Computed values

crystal & space group & case & method & copper interstitial migration energy along the most favorable pathway [eV] \\
\hline
cobalt dititanate & Cmc21, #36 & ion: Cu, by: interstitial, directions: 1 & r2SCAN+U (on a learned potential's structures, which DFT didn't relax again where its forces were small, with any size correction from that potential's own relaxations) & 0.614 \\